According to r2SCAN with HSE06 band edges, Ti2AlN on ZnTe(001) (remark: this method failed a lab check: a barrier's change between two contacts on one III–V crystal; this method failed a lab check: a barrier's change between two nitrides or other such compounds on Si or Ge) has a Schottky barrier to the conduction band of 1.24 eV and a Schottky barrier to the valence band of 0.717 eV.